Within r2SCAN meta-GGA, a substitutional nitrogen impurity (N_O) in amorphous InGaZnO4 prepared by melt quenching at 270 K/ps (at an O site with original bond lengths of 1.89, 1.95 and 2.10 Å (Zn–O) and 2.17 Å (In–O)) (remark: a learned potential made the glass; not checked against measurements, and a related check on crystals missed; one site in one model) is found to have a transition level above valence band (+1/-1) of 0.53 eV.

Within DD-r2SCAN, Ir at an interstitial site (Ir(i)) in beta-Si3N4 (most stable configuration of each charge state) (remark: the supercell may bias an open shell's anisotropy; not checked against measurements) is found to have a lowest principal value of the elastic dipole (positive if it expands the crystal) (charge 0) of 5.0 eV, a middle principal value of the elastic dipole (positive if it expands the crystal) (charge 0) of 7.5 eV and a highest principal value of the elastic dipole (positive if it expands the crystal) (charge 0) of 10.4 eV.

a 6-atom Mn cluster on TiN(111), with a full layer of NH in the places of the next N (lowest form found, unreacted with the surface) was studied in GGA-PBEsol (remark: the same calculation in r2SCAN+rVV10 missed its lab check; a larger cell may hold a lower, longer shape; rests on an intact structure that is metastable against reacting with the surface; an idealized termination), where its binding energy per atom against isolated adatoms (positive if bound) equals 0.07 eV, its binding energy per atom against free atoms (positive if bound) equals 2.98 eV and its energy to split into adsorbed clusters of 3 and 3 atoms equals -2.25 eV.

Within r2SCAN on r2SCAN+rVV10 geometries, an O atom (bonded to S, and to Rh of the surface) of intact adsorbed SO2 on clean Rh(111) surface (surface coverage 1.01 nm⁻²) is found to have a Bader charge of O (ground state) of -1.15 e, a Bader charge of O (with the core hole, counting its charge) of -0.76 e and an adsorbate's gain of Bader electrons with the core hole (which overstates the charge transfer) of 0.78.

The band of the scissor of NH2 bonded to Al (2 modes per cell) at the reacting site after the step N-H* + Hf(NMe2)4 → N-Hf(NMe2)3* + HNMe2 on (10-10) surface of AlN with one NH2 group bonded to each outermost aluminum and one hydrogen atom to each outermost nitrogen (cell area 0.9 nm²) was studied in GGA-PBEsol (remark: not checked against measurements; the product may have lower forms), where its infrared intensity (per cell, field normal to the surface) equals 14 km/mol.

*CHCCHCHCCH → *CHCCHCHCC + *H over Mo(111) was studied in rev-vdW-DF2 (remark: this method missed its lab check), where its activation barrier from the adsorbed reactant equals 0.56 eV and its energy of the transition state relative to the gas-phase reactant equals -6.76 eV.

Within DFT-LDA, polar orthorhombic (Pca21) Hf0.5Zr0.5O2 with La on 6.25% of the cation sites and compensating vacancies on 1.56% of the O sites ((001)-oriented film at +1% biaxial strain, single Hf15Zr15La2O63 special quasirandom structure) (remark: not checked against measurements) is found to have a mean static permittivity (at fixed strain) of 24.5, a static permittivity normal to the film (at fixed strain) of 25.4, a mean optical permittivity of 5.29, a static permittivity along the long axis a (at fixed strain) of 21.6, a static permittivity along b (at fixed strain) of 26.5 and a static permittivity along the polar axis c (at fixed strain) of 25.4.

Within scalar-relativistic r2SCAN, an isolated K⁰–Au⁰ atom pair (screened-to-unscreened ratio of the internuclear potential, for the lowest state found) (remark: not checked against measurements) is found to have a screening function (0.7 Å apart) of 0.0219, a screening function (0.8 Å apart) of 0.0149, a screening function (0.9 Å apart) of 0.0102, a screening function (1 Å apart) of 0.00715, a screening function (1.1 Å apart) of 0.00506 and a screening function (1.2 Å apart) of 0.00359.

Within ωB97M-V//r2SCAN+rVV10, the reaction Ru(tmm)(CO)3 → Ru(tmm)(CO)2* + CO (Ru(tmm)(CO)3 = tricarbonyl(trimethylenemethane)ruthenium) at a full inhibitor layer of (dimethylamino)trimethylsilane (bound by SiMe3(NMe2) + H* → SiC3H9* + C2H7N; 2.5 per nm²), less one molecule per cell, on amorphous Si2N2O substrate exposing 1.7 NH2, 3.4 OH and 3.4 NH sites per square nanometer (1.18 nm² supercell) (remark: not checked against measurements; its edge-sharing tetrahedra may be unusually reactive; one patch of a glass that a learned potential made; the slab has a lower form) is found to have a transition-state energy (relative to the separated reactants) of 0.99 eV, an activation barrier (from the adsorbed state) of 1.68 eV, a shift of the transition-state energy by the inhibitor (inhibited less uninhibited surface, each at its best site) of 0.10 eV, a reaction energy (from the separated reactants to the adsorbed products) of 0.34 eV and a reaction energy (from the separated reactants to the separated products) of 0.64 eV.

the removal of one bromine atom from an isolated TaClBr molecule to leave TaCl was studied in ωB97M-V//ωB97X-D3(BJ) (remark: not checked against measurements; includes a large, rough spin-orbit shift; a ground state's spin is unsure), where its bond dissociation energy at 0 K equals 4.16 eV.

a single Cu adatom at a B step (with a triangular microfacet), with Zn in every second site of its edge, of Cu(111) was studied in transition-state theory on PBEsol with r2SCAN+rVV10's prefactor (remark: the same calculation in r2SCAN+rVV10 missed its lab check on barriers; the added element's arrangement is assumed), where its rate per path of hopping along the step's foot (25 °C) equals 810000 s⁻¹, its rate per path of hopping along the step's foot (100 °C) equals 1.6e+07 s⁻¹, its rate per path of hopping along the step's foot (250 °C) equals 4.9e+08 s⁻¹ and its rate per path of hopping along the step's foot (400 °C) equals 3.3e+09 s⁻¹.

Within HSE06-D3(BJ)//r2SCAN+rVV10, the reaction Hf* + F* + SiCl4(g) → HfCl* + SiFCl3(g) at a top Hf atom (originally bonded to 6 F) on HfF4 surface with (100) orientation (1.52 nm² surface cell) (remark: not checked against measurements) is found to have a reaction energy of the ligand's uptake of -0.29 eV.

SiH4 on OCH3-functionalized α-cristobalite SiO2(101) (4.9 OCH3 per nm²) (molecular adsorption, coverage 0.61 nm⁻²) was studied in CCSD(T)-corrected RPA+rSE//r2SCAN+rVV10 (remark: not checked against measurements), where its adsorption energy (negative if bound) equals -0.24 eV.

Within r2SCAN meta-GGA, ZrPtAl in P-62c (geometry optimized at the r²SCAN level) is found to have a product ρλ of resistivity and mean free path (constant mean free path, along a) of 44.7 ×10⁻¹⁶ Ω m², a product ρλ of resistivity and mean free path (constant mean free path, along c) of 12.2 ×10⁻¹⁶ Ω m² and a product ρλ of resistivity and mean free path (constant mean free path, from the conductivity's mean over directions) of 23.7 ×10⁻¹⁶ Ω m².

Within GGA-PBEsol, Y2Ru3Ge5 in Ibam (r²SCAN geometry, c < a < b setting) is found to have a ballistic conductance per area (across the (001) plane) of 0.117 ×10¹⁵ S/m², a ballistic conductance per area (across the (100) plane) of 0.0870 ×10¹⁵ S/m², a ballistic conductance per area (across the (010) plane) of 0.0539 ×10¹⁵ S/m², a ballistic conductance per area (across the (110) plane) of 0.0786 ×10¹⁵ S/m², a ballistic conductance per area (across the (101) plane) of 0.114 ×10¹⁵ S/m² and a ballistic conductance per area (across the (011) plane) of 0.109 ×10¹⁵ S/m².

Within r2SCAN meta-GGA, an O atom (neighbours Ga at 1.85 Å (which has 4 O), Zn at 2.03 Å (4 O), In at 2.12 Å (5 O); 3.22 Å from the defect) at an O vacancy (charge 0; the missing O was bonded to 3 In; nearest metals In at 1.3 Å, In at 2.2 Å, In at 3.0 Å, Zn at 3.3 Å and In at 3.3 Å) in non-crystalline In–Ga–Zn oxide with [In]:[Ga]:[Zn] = 5:1:6 (remark: not checked against measurements; a learned potential made the glass; includes a lasting rearrangement of the glass; with the core hole its sign may differ) is found to have an initial-state O 1s binding-energy shift (relative to its element's mean in the defect-free film) of -0.19 eV and an initial-state O 1s binding-energy shift (relative to the same atom without the defect) of -0.83 eV.

Within r2SCAN meta-GGA, molecular O2 trapped interstitially in an amorphous In/Ga/Zn oxide, In:Ga:Zn = 3:1:1 (remark: a learned potential made the glass; not checked against measurements, and a related check on crystals missed) is found to have a standard deviation over sites beside voids of the transition level (0/-2) of 0.12 eV, a standard deviation over sites beside voids of the transition level (0/-1) of 0.21 eV and a standard deviation over sites beside voids of the transition level (-1/-2) of 0.12 eV.

Within a mean-field microkinetic model on rev-vdW-DF2 (worse than guessing on published processes), thermal ALD of RhSi on Si-terminated MnP-type RhSi(011) (axes b < a < c) from RhH(PF3)4, then SiH3CH3 (doses: 10 Pa for 2 s then 100 Pa for 10 s, with 5 s purges) (remark: this model missed its lab check; growth from the precursor alone may be false; saturation is unsure, as dense layers rebuild the surface; no growth of RhSi, with solid C favoured; that may be false, as this functional puts deposition too far uphill; not yet steady) is found to have a net Rh growth per cycle (300 °C) of 0.0094 atoms/nm², a net Si growth per cycle (300 °C) of 0.013 atoms/nm², a net Rh growth per cycle (400 °C) of 0.0086 atoms/nm² and a net Si growth per cycle (400 °C) of 0.011 atoms/nm².

The band of the Ge-Si stretch of SiH2 bonded to Cl and Ge (mixed with the motion of the slab's own bonds; one mode per cell) at the reacting site before the step SiH2Cl* → SiH* + HCl(g) (at two bonded surface atoms (Ge-SiH2Cl and Ge-H)) on otherwise hydrogen-terminated Si(110) surface (cell area 1.3 nm²) was studied in rev-vdW-DF2, where its mean length of the stretching bonds equals 2.405 Å.

Within ωB97M-V//ωB97X-D3(BJ), the gas-phase dissociation LaI2(OH)⁻ → LaI(OH)⁻ + I (remark: not checked against measurements) is found to have a dissociation energy at 0 K of 4.13 eV.

Within ωB97M-V//ωB97X-D3(BJ), the gas-phase dissociation EtCpH⁺ → C5H5 (SMILES [C]1=CC=CC1) + C2H5⁺ (parent molecule: 1-ethylcyclopentadiene) (remark: not checked against measurements) is found to have a dissociation energy at 0 K of 4.77 eV.

a shorted capacitor of polar (Pca21) Hf0.5Zr0.5O2 (111) between Ru(0001) electrodes (6 cation planes thick, ordered alloy, hcp Ru strained to fit the film, abrupt single-domain model, polarization counted from cubic fluorite, with 1/4 O added for each outermost cation at its top interface, polarized toward the top interface, at the interface that the polarization points away from) was studied in r2SCAN+rVV10 (remark: not checked against measurements), where its areal density of contacts from the film's O to the electrode's Ru equals 11.0 per nm², its shortest length of contacts from the film's O to the electrode's Ru equals 1.98 Å, its mean length of contacts from the film's O to the electrode's Ru equals 2.18 Å, its areal density of contacts from the film's Zr to the electrode's Ru equals 17.7 per nm², its shortest length of contacts from the film's Zr to the electrode's Ru equals 2.96 Å and its mean length of contacts from the film's Zr to the electrode's Ru equals 3.45 Å.

Within BEEF-vdW on rev-vdW-DF2 geometries, an ordered monolayer of the phosphonic acid C12H27O3P (R-PO(OH)2 → RPO3H* + H*, R = dodecyl, H* on a surface anion) on bare wurtzite ZnO(10-10) (2.39 molecules per nm², 2 per cell) (remark: not checked against measurements) is found to have a reaction energy per molecule (from the uncoated surface and the gas, negative if favourable) of -3.67 eV.

Within GGA-PBEsol, scandium on the titanium site at the prism-plane a-type edge dislocation in Ti in P63/mmc (slip vector 1/3⟨11-20⟩, slip plane (1-100), dislocation line parallel to [0001], linear defect density 1 per 9.2 Å) is found to have a distance from Sc to its nearest atom (in the bulk) of 2.89 Å and a Löwdin charge of Sc (in the bulk) of 0.02 e.

the gas-phase dissociation Hf(O)H2 → Hf(O)H + H was studied in ωB97M-V//ωB97X-D3(BJ) (remark: not checked against measurements), where its bond dissociation energy at 0 K equals 3.08 eV.

Within GGA-PBEsol, WSi2 in I4/mmm (C11b structure, under a constant hydrostatic pressure of 8 GPa, in tension along [001], other stresses relaxed, stress and strain counted from the hydrostatic state) (remark: past the first instability in r2SCAN) is found to have a true tensile stress (at 10% tensile strain) of 36.5 GPa, a true tensile stress (at 12.5% tensile strain) of 40.0 GPa, a true tensile stress (at 15% tensile strain) of 41.9 GPa, a true tensile stress (at 17.5% tensile strain) of 42.9 GPa, a true tensile stress (at 20% tensile strain) of 42.9 GPa and a true tensile stress (at 22.5% tensile strain) of 42.2 GPa.

Within ωB97M-V//ωB97X-D3(BJ), the gas-phase ligand-exchange reaction HfF4 + Zn(C2H5)2 → Hf(C2H5)F3 + Zn(C2H5)F (remark: not checked against measurements) is found to have a reaction enthalpy at 298 K of 98.9 kJ/mol, a Gibbs energy of reaction at 100 °C and 1 bar of 91.7 kJ/mol, a Gibbs energy of reaction at 200 °C and 1 bar of 89.9 kJ/mol, a Gibbs energy of reaction at 300 °C and 1 bar of 88.1 kJ/mol and a Gibbs energy of reaction at 400 °C and 1 bar of 86.3 kJ/mol.

Within HSE06 ΔSCF, an O atom (bonded to 4 Al at 1.81 to 2.11 Å; 3.9 Å into the amorphous Al2O3 from the interface) in a stack of a-HfO2 on a-Al2O3 (remark: atoms' shifts narrowly missed their lab check; one small model of the interface; the band offset between the layers probably has the wrong sign) is found to have a core-level O 1s binding-energy shift (relative to the mean line inside the amorphous HfO2) of 1.39 eV.

Within DD-PBE0 on HSE06 geometries, a H–vacancy defect pair (H(i)–v(B)) in hexagonal BN (at the measured lattice, charge -1, spin 1/2, about C2v symmetry, nucleus: B with 3 N at 1.41 to 1.48 Å, 1.41 Å from the atom with the most spin, mean of 2 alike) is found to have an isotropic ¹¹B hyperfine coupling a of 8.56 MHz, an axial ¹¹B hyperfine coupling b (A∥ = a + 2b) of 5.23 MHz, a quadrupole coupling eQVzz/h of ¹¹B of 3.47 MHz and a net spin on the atom (in its Voronoi cell) of 0.012 electrons.

Pt replacing Ga (PtGa) in GaN (most stable configuration of each charge state) was studied in r2SCAN meta-GGA (remark: not checked against measurements), where its lowest principal value of the elastic dipole (positive if it expands the crystal) (charge 0) equals 7.1 eV, its middle principal value of the elastic dipole (positive if it expands the crystal) (charge 0) equals 7.1 eV and its highest principal value of the elastic dipole (positive if it expands the crystal) (charge 0) equals 8.5 eV.

an isolated Y⁰–Pt⁰ atom pair (state: lowest found, energy reference: free atoms) was studied in scalar-relativistic r2SCAN (remark: not checked against measurements; lacks spin-orbit coupling, which matters here), where its interaction energy (1.1 Å apart) equals 145.2 eV, its interaction energy (1.2 Å apart) equals 89.04 eV, its interaction energy (1.3 Å apart) equals 54.01 eV, its interaction energy (1.4 Å apart) equals 31.82 eV, its interaction energy (1.5 Å apart) equals 17.59 eV and its interaction energy (1.6 Å apart) equals 8.531 eV.

Al replacing Mo (AlMo) in 2H-MoTe2 in P63/mmc was studied in HSE06 hybrid DFT (remark: not checked against measurements), where its highest stable charge equals 1 e and its lowest stable charge equals -2 e.